We ran GGA-PBEsol on Mn3Ir4Ga (space group Pmmm) (remark: doubtful) and found that its unit cell dimension a is 3.563 Å, its cell length b is 3.850 Å and its lattice constant c is 7.700 Å.

We ran GGA-PBEsol on a neutral B vacancy in Fe2PdAl2B2 (space group Cmmm) (35-atom cell, from the pure elements) and found that its formation enthalpy is 0.53 eV.

When the neutral Zn self-interstitial (Zn_i) in cubic Cd3ZnSe4 (space group P-43m, No. 215) (32-atom cell) is calculated with HLE16 (remark: doubtful), the computed widest DOS gap near the Fermi level EF is 1.147 eV.

When Si substituting for In (site 1 of 2) in YScIn2N4 (space group P4mm) (1 in 8) is calculated with GGA-PBEsol, the computed widest DOS gap near the Fermi level EF is 0.539 eV and the computed energy separation between the highest filled and lowest empty states is 0.000 eV.

When Ir replacing Si (IrSi) in hexagonal pentatitanium trisilicide (1 in 12) is calculated with HISS, the average DOS within approximately ±0.4 eV of the Fermi level is 0.433 states/eV per atom.

We ran r²SCAN+D3(BJ) on the (100) facet of triclinic Na3LiWO5 (space group P-1, No. 2) (10.4 Å film) and found that its surface energy σ is 1.20 J/m^2.

We ran r²SCAN+D3(BJ) on the neutral I self-interstitial (I_i) in monoclinic CdSn2I6 (space group C2/m, No. 12) (27-atom cell, from the pure elements) (remark: doubtful: the cell, or its vacuum, may be too small for this result) and found that its formation enthalpy is 0.98 eV.

When the (101) facet of tetragonal Ta5Fe (space group P4/mmm, No. 123) (9.1 Å film) is calculated with HSE (remark: doubtful: it includes the strain energy of another functional's geometry), the surface energy σ is 2.86 J/m^2.